[r2SCAN] WC (space group P-6m2, hexagonal), Ge hopping between interstitial positions (remark: not checked against measurements): activation energy for migration within the (001) plane = 1.57 eV, Em (3D), upper bound = 4.93 eV, highest saddle-point energy along the Ge diffusion path relative to bulk Ge = 10.68 eV, relative energy of the true interstitial configuration, referenced to the most stable configuration with the atom on a host site = 0.07 eV, Em for the direct interstitial mechanism, solute never residing on a host site = 4.79 eV
[RPBE on r²SCAN geometries] ZrC (space group Fm-3m, cubic), Sn hopping between interstitial positions (remark: not checked against measurements): migration barrier in all three dimensions = 3.66 eV, highest saddle-point energy along the Sn diffusion path relative to bulk Sn = 11.96 eV, relative energy of the true interstitial configuration, referenced to the most stable configuration with the atom on a host site = 2.20 eV, Em for the direct interstitial mechanism, solute never residing on a host site = 1.46 eV